DFT results

With GGA-PBE, we obtain for Ca$_{2}$Cd$_{2}$SbAsI$_{2}$ [Fmm2] (+1.2% shear strain between [001] and [100]) a calculated band gap of 1.13 eV.
With GGA-PBE, we obtain for ScInN$_{2}$ (scandium indium nitride) [R$\bar{3}$m] a calculated band gap of 1.03 eV.
Calculations on intermetallic Ru$_{2}$Pt [Immm] with SevenNet-l3i5 (machine-learned potential) yield a formation energy of 0.02 eV per atom.
Calculations on a 2D slab of SnSeS (+3% biaxial strain in its plane) with HSE06@PBE yield an electron affinity of 5.11 eV.
With GGA-PBE, we obtain for Si$_{5}$C$_{3}$Ge$_{2}$ [Imm2] (at 3 GPa) a calculated band gap of 0.00 eV.
Calculations on wurtzite zinc selenide [P6$_{3}$mc] (+1.5% biaxial strain in the (0001) plane, other dimensions held) with MS2 yield an electron effective mass of 0.12 electron masses. When unstrained ZnSe (F-43m) is measured, the electron mass is 0.16 m_e (zone-centre band edge, estimated for 0 K).
With WC, we obtain for AgGaSeS [I212121] (-3% biaxial strain in the (001) plane) an electron effective mass of 0.09 electron masses.
With GGA-PBEsol, we obtain for Ba$_{2}$ZrPbO$_{6}$ (barium zirconium lead oxide) [Fm$\bar{3}$m] (-3% biaxial strain in the (001) plane) an energy relative to the unstrained cell of 29.07 meV/atom and a mean in-plane stress, positive in tension of -10.83 GPa.
With HSE06@PBE, we obtain for cristobalite-type BPO4 [I-4] a calculated band gap of 9.26 eV.
With PET-OMAD-S (machine-learned potential), we obtain for HfZr$_{2}$O$_{6}$ (hafnium zirconium oxide) [Immm] (at 3 GPa) a volume of 10.6 Å³ per atom.
With GGA-PBEsol, we obtain for B$_{3}$NP$_{2}$ [Imm2] (+3% biaxial strain in the (100) plane) (remark: doubtful) a mean electronic relative permittivity of 8.703 and a long-wavelength refractive index (mean over directions) of 2.950.
Calculations on Sn$_{2}$FeNbO$_{6}$ (tin iron niobium oxide) [P4/mmm] with WC yield a density of states within about 0.2 eV of the Fermi level of 0.303 states/eV per atom, a spin polarisation near the Fermi level of -41.66 % and a largest spin moment on one atom of 3.179 μB.